Calculated properties

TiRuTe (F-43m); GGA-PBEsol; ν_VRH 0.342; longitudinal wave velocity of the polycrystalline aggregate 5.424 km s⁻¹; transverse sound velocity vt of the polycrystalline aggregate 2.659 km s⁻¹; ΘD (elastic) 334.9 K
orthorhombic CdLi2GeSe2Te2 (Fmm2, no. 42), (010) in-plane biaxial strain of +2%; r²SCAN; strain-induced change in total energy 4.121 meV/atom; average in-plane stress (tensile positive) 1.168 GPa
tetragonal Y4Lu (I4/m, no. 87); GGA-PBEsol; density of states within about 0.2 eV of the Fermi energy 1.447 states/eV per atom; Hill-averaged shear modulus GH 25.52 GPa; Hill Young's modulus EH 63.85 GPa; elastic constant C11 70.77 GPa; elastic constant C12 25.32 GPa; elastic constant C13 32.06 GPa
cubic calcium monotelluride (F-43m, no. 216); r²SCAN; frequency of the highest optical mode at Γ in the computed cell 202.2 1/cm
trigonal TlGeSbCl6 (P312, no. 149); PET-OMat-S (machine-learned potential); elastic constant C44 5.26 GPa; ν_VRH 0.356; longitudinal wave velocity of the polycrystalline aggregate 2.461 km s⁻¹; transverse sound velocity vt of the polycrystalline aggregate 1.163 km s⁻¹; ΘD (elastic) 120.9 K
tetragonal Au2RhRu (I-4m2, no. 119); DFT-LDA; elastic constant C13 213.7 GPa; elastic constant C33 336.0 GPa; elastic constant C44 83.69 GPa; ν_VRH 0.373; longitudinal wave velocity of the polycrystalline aggregate 4.551 km s⁻¹; transverse sound velocity vt of the polycrystalline aggregate 2.045 km s⁻¹
CsCl-type InRh, ε_biax = +1.6% in the (110) plane, all other strains zero; SCAN; density of states within about 0.2 eV of the Fermi energy 0.585 states/eV per atom; average Fermi velocity 4.078 10⁵ m/s; strain-induced change in total energy 6.770 meV/atom; average in-plane stress (tensile positive) 5.515 GPa
tetragonal SrLiNaSiO4 (I-4, no. 82); vdW-DF2; theoretical band gap 4.38 eV
monoclinic NiNb2 (C2/m, no. 12); GGA-PBEsol (remark: doubtful: the cells may differ in a second way, such as a distortion that only some of them made, so their differences needn't come from the stated change); frequency of the highest optical mode at Γ in the computed cell 262.4 1/cm
HfTiSe2Te2 (P3m1), -1% biaxial strain in the (0001) plane; r2SCAN+rVV10 (remark: without LO-TO splitting); ω_max(Γ) 291 1/cm
IrNi2GaB (P4/mmm); GGA-PBEsol; cell volume per atom 11.7 Å³ per atom
rhombohedral WNiF6 (R-3, no. 148); r²SCAN; cell volume per atom 12.7 Å³ per atom
Cs2SrPb2Se4 (C2/m), -1.5% biaxial strain in the (001) plane, other dimensions held; r2SCAN+rVV10; strain-induced change in total energy 2.938 meV/atom; average in-plane stress (tensile positive) -0.909 GPa
Pt5Ni (P4/mmm); HSE (remark: doubtful); E_form -0.17 eV/atom
WSnS4 (P-6m2); r2SCAN+D3(BJ); E_form -0.53 eV/atom
trigonal Zn3MgSe2Te2 (P3m1, no. 156), at 6 GPa; HSE; min. optical phonon freq. at Γ (imag. as negative) 20.20 1/cm